Simulation summary

clean W(110), reaction HfCp2Me2 → C12H15Hf* + H* (by C-H scission; HfCp2Me2 = bis(cyclopentadienyl)dimethylhafnium), lateral cell area: 1.13 nm²; rev-vdW-DF2//r2SCAN+rVV10 (remark: r2SCAN+rVV10 missed its lab check on barriers; a higher saddle may lie on the way; a lower path may exist; the adsorbed molecule has a nearly broken bond); activation barrier from the adsorbed state: 2.57 eV
the gas-phase dissociation GeHFCl → GeHCl + F; CCSD(T)//ωB97X-D3(BJ) (remark: not checked against measurements); bond dissociation energy (BDE) at 0 K: 3.81 eV